Computed values

[DFT-PBE] B₂NP in R3m, +1.5% (0001) biaxial strain: lowest optical phonon at the zone centre (negative if imaginary) = 295.3 cm⁻¹
[PET-OMAD-S (machine-learned potential)] ZnN₂H₄S in P2₁: lowest optical phonon at the zone centre (negative if imaginary) = 74.57 cm⁻¹
[DFT-PBE] SrLi₄CTe in R3m, at a pressure of 3 GPa: lowest optical phonon at the zone centre (negative if imaginary) = 72.63 cm⁻¹
[DFT-PBEsol] ordered Zr₀.₅Ti₀.₅O₂ in Pnc2: volume = 11.2 Å³ per atom
[PBE+D3(BJ)] ordered W₀.₇₅Mo₀.₂₅Se₃ in P4, at a pressure of 2 GPa (remark: doubtful: the gap is so narrow that the bands may be inverted): mean electron mass = 0.35 electron masses
[DFT-PBE] CSi₂O₆ in C222, at a pressure of 12 GPa: lattice constant a = 4.749 Å, lattice constant c = 5.231 Å, density = 2.728 g/cm³, mean distance to the nearest neighbour = 1.471 Å, mean distance from the C site to its 4 nearest neighbours = 1.363 Å
[DFT-r2SCAN] ordered Hf₀.₅Ti₀.₅NbSi₂ in Pm, -1.5% (100) biaxial strain: density of states within about 0.2 eV of the Fermi level = 0.438 states/eV per atom, energy relative to the unstrained cell = 8.180 meV/atom, mean in-plane stress, positive in tension = -5.540 GPa
[DFT-PBEsol] YSc₄GaN₆ (yttrium scandium gallium nitride) in P4mm: density = 5.043 g/cm³, mean distance to the nearest neighbour = 2.156 Å, lattice constant a = 3.189 Å, lattice constant c = 13.68 Å, mean distance from the Ga site to its 6 nearest neighbours = 2.293 Å